DFT results

We ran r²SCAN on HgNa [Cmmm] and found that its ΔE_f is -0.26 eV/atom. As measured, HgNa (Cmcm) has a formation enthalpy of -42.6 kJ/mol (298 K).